Calculated properties

Task: estimate the optB88-vdW//r2SCAN+rVV10 result for the reaction Hf(NMe2)4 → Hf(NMe2)3* + NMe2* (Hf(NMe2)4 = tetrakis(dimethylamido)hafnium) at a full inhibitor layer of benzaldehyde (bound by benzaldehyde → C7H5O* + ½ H2; 2.5 per nm²) on clean Ru(0001) surface (in-plane cell area 1.57 nm²) (remark: not checked against measurements; the inhibitors move aside, over an unknown barrier).
Answer: reaction energy from the separated reactants to the adsorbed products 0.02 eV

Q: What does r2SCAN+rVV10 give for the reaction [O]* + Mo(NtBu)2(NMe2)2 → NMe2* + [O]Mo(NtBu)2(NMe2) (Mo(NtBu)2(NMe2)2 = bis(tert-butylimido)bis(dimethylamido)molybdenum) at a full inhibitor layer of acetic acid (bound by AcOH → C2H3O* + O* + ½ H2; 3.9 per nm²) on clean Mo(110) surface (in-plane cell area 1.54 nm²) (remark: not checked against measurements)?
A: The ΔE, separated reactants → separated products is 2.66 eV.